First-principles data

We ran ωB97M-V/C-PCM//B3LYP-D4 on Zr-O bond breaking by H2O in the water-solvated Zr(OH)3-OZr(OH)3 cluster model of ZrO2 (no extra explicit waters, [etchant] = 1 mol/L, by hydrolysis) (remark: this method missed its lab check; includes the metal's uptake of water; the metal may hold too few waters; forms with a further bridge, which can be much lower, were left out) and found that its Gibbs free energy of the reactant complex relative to the separated reactants at 25 °C is -31.9 kJ/mol, its relative Gibbs free energy of the Zr–O cleavage TS at 25 °C (separated reactants = 0) is 32.3 kJ/mol and its Gibbs free energy change from the separated reactants to the product complex at 25 °C is 40.8 kJ/mol. We ran ωB97M-V/C-PCM//B3LYP-D4 on the Si–Ge bond-breaking reaction in the etching of SiGe by aqueous OH⁻ with N(CH3)4⁺, modeled by the SiH(OH)2-GeH3 cluster (1 M pre-complexed etchant, +3 explicit H2O, associative route) (remark: this method missed its lab check) and found that its Gibbs free energy of the reactant complex relative to the separated reactants at 25 °C is -19.2 kJ/mol, its ΔG(separated reactants → TS1) for Si-O formation with 2 H transfers at 25 °C is 18.7 kJ/mol, its relative free energy ΔG of the adduct IM1 at 25 °C (separated reactants taken as zero) is -17.1 kJ/mol, its relative Gibbs energy ΔG of INT2 (bond cleaved, incoming group bound to the central atom, 25 °C, separated reactants as zero) is -68.3 kJ/mol, its ΔG(separated reactants → H-transfer TS3) at 25 °C is -52.7 kJ/mol and its Gibbs free energy change from the separated reactants to the product complex at 25 °C is -108.6 kJ/mol. We ran ωB97M-V/SMD//B3LYP-D4 on the oxidation of the Si–Si bond in the silicon cluster model Si(SiH3)F2-SiH3 by HO2⁻ in aqueous solution (2 extra explicit H2O, [etchant] = 1 M, multistep oxidation pathway) (remark: this method missed its lab check) and found that its Gibbs free energy of the reactant complex relative to the separated reactants at 25 °C is 21.6 kJ/mol, its ΔG(INT) vs. separated reactants (adduct, 25 °C) is -44.7 kJ/mol, its second transition-state free energy at 25 °C for silicon–oxygen bond formation with hydrogen transfer and cleavage of the Si–Si and O–O bonds, referenced to infinitely separated reactants is -17.0 kJ/mol and its Gibbs free energy change from the separated reactants to the product complex at 25 °C is -595.7 kJ/mol. When the aqueous cleavage of the Si-C bond of Si(OH)2F-CH2SiH3 (a cluster model of SiC or SiCO) by water (helped by NH3) (3 additional explicit water molecules, 1 M etchant, associative mechanism) is calculated with r²SCAN-D4/SMD//B3LYP-D4 (remark: this method missed its lab check), the Gibbs free energy of the reactant complex relative to the separated reactants at 25 °C is 3.3 kJ/mol, the G(TS1) − G(separated reactants) for Si–O bond formation with H transfer at 25 °C is 38.4 kJ/mol, the ΔG(INT) vs. separated reactants (adduct, 25 °C) is 23.3 kJ/mol, the G(TS2) − ΣG(isolated reactants) for Si–C bond breaking with H transfer at 25 °C is 116.1 kJ/mol and the Gibbs free energy change from the separated reactants to the product complex at 25 °C is -82.3 kJ/mol. We ran ωB97M-V/SMD//B3LYP-D4 on the aqueous cleavage of the Si-N bond of SiH(OH)2-NHSiH3 (a cluster model of silicon nitride) by HF with H3O⁺ (3 further explicit waters, etchant at 1 mol/L, its parts already together, associative path) (remark: this method missed its lab check) and found that its Gibbs free energy of the reactant complex relative to the separated reactants at 25 °C is 14.8 kJ/mol. When the cleavage of the W–O bond by HF in water for the WO2(OH)-OWO2OH cluster model of WO3 (+1 explicit H₂O, etchant 1 mol/L, metal coordinates the incoming group first) is calculated with LC-ωPBE-D3(BJ)/SMD//B3LYP-D4 (remark: this method missed its lab check; includes the metal's uptake of water; the metal may hold too few waters; forms with a further bridge, which can be much lower, were left out), the Gibbs free energy of the reactant complex relative to the separated reactants at 25 °C is 16.0 kJ/mol, the G(TS1) − G(separated reactants) for W–F bond formation with H transfer at 25 °C is 22.4 kJ/mol, the Gibbs energy with respect to the infinitely separated reactants of the intermediate with the bond intact and a new group other than water coordinated to the metal at 25 °C is -36.1 kJ/mol and the Gibbs free energy change from the separated reactants to the product complex at 25 °C is 4.7 kJ/mol. When the aqueous cleavage of the Ge-Si bond of GeH(SiH3)2-SiH3 (a cluster model of SiGe) by water (helped by NH3) (3 further explicit waters, etchant at 1 mol/L, direct path with no adduct) is calculated with PBE0-D3(BJ)/SMD//B3LYP-D4 (remark: this method missed its lab check), the Gibbs free energy of the reactant complex relative to the separated reactants at 25 °C is 24.4 kJ/mol, the first-step Gibbs energy barrier relative to the infinitely separated reactants (Ge–O bond making, Ge–Si bond breaking and H transfer, 25 °C) is 166.0 kJ/mol, the intermediate free energy referenced to the free reactants (bond broken, entering group bonded to the centre, 25 °C) is 148.5 kJ/mol, the ΔG of TS2 vs. separated reactants (H transfer, 25 °C) is 151.5 kJ/mol and the Gibbs free energy change from the separated reactants to the product complex at 25 °C is 52.5 kJ/mol. When the aqueous oxidation of the Si-H bond of Si-H at a corner of a ten-atom cage cut from silicon and capped with H, as on a (111) face (a cluster model of silicon) by ClO⁻ (3 extra explicit H2O, [etchant] = 1 M, multistep oxidation pathway) is calculated with r²SCAN-D4/SMD//B3LYP-D4 (remark: this method missed its lab check), the Gibbs free energy of the reactant complex relative to the separated reactants at 25 °C is 37.8 kJ/mol, the G(TS1) − G(separated reactants) for Si–O formation at 25 °C is 55.4 kJ/mol, the ΔG(INT) vs. separated reactants (adduct, 25 °C) is 36.6 kJ/mol, the G(TS2) − G(separated reactants), H–O forming, Si–H breaking, O–Cl breaking, 25 °C is 48.6 kJ/mol and the Gibbs free energy change from the separated reactants to the product complex at 25 °C is -359.6 kJ/mol. We ran ωB97M-V/SMD//B3LYP-D4 on wet-chemical Ge-Si bond oxidation in SiGe (GeH3-SiH3 cluster) by aqueous H2O2 containing HCl (3 more explicit waters, c(etchant) = 1 mol/L, etchant preassembled, oxidation in one step) (remark: this method missed its lab check) and found that its Gibbs free energy of the reactant complex relative to the separated reactants at 25 °C is 31.5 kJ/mol, its ΔG‡ relative to separated reactants for Ge-O bond formation, Si-O bond formation, Ge-Si bond breaking, O-O bond breaking and 2 H transfers, 25 °C is 136.9 kJ/mol and its Gibbs free energy change from the separated reactants to the product complex at 25 °C is -409.9 kJ/mol. We ran ωB97M-V/SMD//B3LYP-D4 on Zn–S bond cleavage in Zn(OH)(H2O)2-SH (a cluster model of ZnS) by OH⁻ in aqueous solution (3 additional explicit water molecules, 1 M etchant, hydrolysis) (remark: this method missed its lab check; includes the metal's uptake of water; the metal may hold too few waters) and found that its Gibbs free energy of the reactant complex relative to the separated reactants at 25 °C is -29.0 kJ/mol, its Gibbs free energy of the transition state (Zn–O formation, Zn–S cleavage) relative to the separated reactants at 25 °C is 29.9 kJ/mol and its Gibbs free energy change from the separated reactants to the product complex at 25 °C is 19.1 kJ/mol. When the aqueous cleavage of the Si-O bond of Si(OH)2F-OSiH3 (a cluster model of SiO2) by water (helped by H3PO4) (3 further explicit waters, etchant at 1 mol/L, associative path) is calculated with LC-ωPBE-D3(BJ)/SMD//B3LYP-D4 (remark: this method missed its lab check), the Gibbs free energy of the reactant complex relative to the separated reactants at 25 °C is 17.1 kJ/mol. When the Si–N bond-breaking reaction between HF and Si(OH)3-NH2 (silicon nitride in the cluster approximation) under aqueous conditions (6 additional explicit water molecules, 1 M etchant, associative mechanism) is calculated with r²SCAN-D4/SMD//B3LYP-D4 (remark: this method missed its lab check), the Gibbs free energy of the reactant complex relative to the separated reactants at 25 °C is -21.4 kJ/mol, the G(TS1) − G(separated reactants) for Si–F formation at 25 °C is 9.8 kJ/mol, the ΔG(INT) vs. separated reactants (adduct, 25 °C) is -47.2 kJ/mol, the Gibbs free energy ΔG at 25 °C of the second transition state, in which the Si–N bond breaks and H is transferred, referenced to infinitely separated reactants is -27.9 kJ/mol and the Gibbs free energy change from the separated reactants to the product complex at 25 °C is -59.2 kJ/mol.